* one additional B atom incorporated in an amorphous Ta₂N matrix, in one cell, at the highest saddle of the easiest endless path, with nearby atoms N 2.13, Ta 2.15, Ta 2.19, Ta 2.26, Ta 2.31, Ta 2.63 Å away, without zero-point energy: DFT-r2SCAN (remark: not checked against measurements; for H in metallic glasses such barriers are mostly above the measured ones; a learned potential made the glass) activation energy of permeation (per atom, from α-rhombohedral B) 1.91 eV, activation energy of diffusion 3.52 eV
* one additional C atom incorporated in an amorphous Ru₅₀Ta₅₀ matrix, in one cell, at the highest saddle of the easiest endless path, with nearby atoms Ru 2.01, Ta 2.09, Ta 2.10, Ta 2.12, Ru 2.31 Å away, without zero-point energy: RPBE on rescaled r2SCAN geometries (remark: not checked against measurements; for H in metallic glasses such barriers are mostly above the measured ones; a learned potential made the glass) activation energy of permeation (per atom, from diamond) 0.95 eV, activation energy of diffusion 1.88 eV
* one additional O atom incorporated in an amorphous W₄N matrix, in one cell, at the highest saddle of the easiest endless path, with nearby atoms W 1.93, W 1.95, W 2.16, W 2.19 Å away, without zero-point energy: PBEsol on rescaled r2SCAN geometries (remark: not checked against measurements; for H in metallic glasses such barriers are mostly above the measured ones; a learned potential made the glass) activation energy of permeation (per atom, from triplet O2 gas) -0.66 eV, activation energy of diffusion 1.83 eV
* one additional N atom incorporated in an amorphous Ti₄₂Si₈N₅₀ matrix, averaged over cells, excluding ZPE: DFT-r2SCAN (remark: not checked against measurements; exchange with the host's own atoms wasn't searched, and may be easier; for H in metallic glasses such barriers are mostly above the measured ones; a learned potential made the glass) activation energy of permeation (per atom, from N2 gas) 1.01 eV
* one additional C atom incorporated in an amorphous Ta₃₆Si₁₄N₅₀ matrix, in one cell, at the highest saddle of the easiest endless path, with nearby atoms Si 1.84, Ta 2.03, Ta 2.11, Ta 2.37 Å away, without zero-point energy: RPBE on rescaled r2SCAN geometries (remark: not checked against measurements; for H in metallic glasses such barriers are mostly above the measured ones; a learned potential made the glass) activation energy of permeation (per atom, from diamond) 2.61 eV, activation energy of diffusion 2.47 eV
* an extra O atom in amorphous Ru70Ta30, mean over cells, without zero-point energy: RPBE on rescaled r2SCAN geometries (remark: not checked against measurements; for H in metallic glasses such barriers are mostly above the measured ones; a learned potential made the glass) activation energy of permeation (per atom, from triplet O2 gas) -0.33 eV
* one additional O atom incorporated in an amorphous Al₆₀Ti₄₀ matrix, in one cell, at the highest saddle of the easiest endless path, with nearby atoms Al 1.83, Ti 1.91, Ti 1.98, Al 2.00 Å away, without zero-point energy: DFT-r2SCAN (remark: not checked against measurements; for H in metallic glasses such barriers are mostly above the measured ones; a learned potential made the glass) activation energy of permeation (per atom, from triplet O2 gas) -2.98 eV, activation energy of diffusion 2.01 eV
* an extra H atom in amorphous Ni50Zr50, mean over cells, without zero-point energy: DFT-r2SCAN (remark: this method missed its lab check on diffusion barriers; for H in metallic glasses such barriers are mostly above the measured ones; a learned potential made the glass) activation energy of permeation (per atom, from H2 gas) -0.17 eV
* an extra C atom in amorphous TaN, mean over cells, without zero-point energy: DFT-r2SCAN (remark: not checked against measurements; leaves out a cell with no converged saddle; for H in metallic glasses such barriers are mostly above the measured ones; a learned potential made the glass) activation energy of permeation (per atom, from diamond) 3.42 eV
* one additional O atom incorporated in an amorphous Ta₅₀Si₂₀N₃₀ matrix, single supercell, highest TS on the easiest percolation path, d(Ta) = 2.02, 2.17, 2.27 Å, w/o ZPE: DFT-r2SCAN (remark: not checked against measurements; for H in metallic glasses such barriers are mostly above the measured ones; a learned potential made the glass) activation energy of permeation (per atom, from triplet O2 gas) -1.43 eV
* one additional Cl atom incorporated in an amorphous Ta₂N matrix, in one cell, at the highest saddle of the easiest endless path, with nearby atoms Ta 2.33, Ta 2.45, Ta 2.54, N 2.55, N 2.59, Ta 2.77, Ta 2.79 Å away, without zero-point energy: DFT-r2SCAN (remark: not checked against measurements; a saddle's energy may be too low, if the glass itself settled; an unconverged hop may be higher; for H in metallic glasses such barriers are mostly above the measured ones; a learned potential made the glass) activation energy of permeation (per atom, from Cl2 gas) 2.43 eV
* one additional Cl atom incorporated in an amorphous MoN matrix, averaged over cells, excluding ZPE: RPBE on rescaled r2SCAN geometries (remark: not checked against measurements; leaves out a cell with no converged saddle; for H in metallic glasses such barriers are mostly above the measured ones; a learned potential made the glass) activation energy of permeation (per atom, from Cl2 gas) 3.60 eV